Calculated properties

TaCo2B [No. 62] by r2SCAN → bulk modulus B 279 GPa
LaRhTe [No. 216] by r2SCANh → theoretical bandgap 1.32 eV
CoP3 skutterudite by r2SCAN → ρ 4.44 g cm⁻³, energy relative to competing phases -122 meV/atom, atomization energy per atom 4.23 eV/atom, Fermi-level density of states 0.01 per eV per atom [experiment: density 4.41 g/cm³ (skutterudite, 298 K, X-ray density)]
(210) ordered CdSe0.75S0.25 surface [No. 31] by r2SCAN+rVV10 → surface energy σ 0.45 J m-2
C14H12O3N4 [No. 4] by G0W0 with the Bethe-Salpeter equation (from r2SCAN) (remark: estimated for the indirect exciton, with the direct one at 2.58 eV) → theoretical G0W0+BSE optical gap 2.44 eV
MoF3 [No. 167] by r2SCAN+U → ρ 4.48 g cm⁻³, energy relative to competing phases -287 meV/atom [experiment: density 4.64 g/cm³]
Bi3Sb2Te2 [C2/m] by r2SCAN+rVV10 → ρ 7.68 g cm⁻³, energy relative to competing phases 100 meV/atom, atomization energy per atom 2.64 eV/atom, Fermi-level density of states 0.25 per eV per atom
NaPtAlO4 [No. 74] by r2SCAN+rVV10 → magnetic moment per atom 0.00 μB/atom